Q: What does r²SCAN+U shifted to the HSE06 gap give for V4O3F9 (space group P1, no. 1)?
A: The refractive index at 589 nm in a direction 33° from the a axis is 1.95, the principal refractive index at 589 nm (49° from b) is 2.01 and the principal refractive index at 589 nm (41° from b) is 2.27.

Q: What does r²SCAN shifted to the HSE06 gap give for Li2ScInO4 (space group P2/m)?
A: The n (λ = 589 nm, E nearly ⊥ bc) is 1.89, the RI at 589 nm (3° from the c axis) is 1.96 and the refractive index at 589 nm for light polarized along b is 1.98.

Q: What does r²SCAN+rVV10 shifted to the HSE06 gap give for ReRb2Br2Cl4 (space group I4/mmm, no. 139)?
A: The n_⊥c (λ = 589 nm) is 1.93 and the index of refraction along c at a wavelength of 589 nm is 2.03.

Task: estimate the r²SCAN+rVV10 shifted to the HSE06 gap result for C20H24Cl4N6Zn2 (space group P-1, no. 2).
Answer: principal refractive index at 589 nm (42° from b) 1.62, RI at 589 nm (28° from the c axis) 1.81 and refractive index at 589 nm in a direction 46° from the a axis 1.91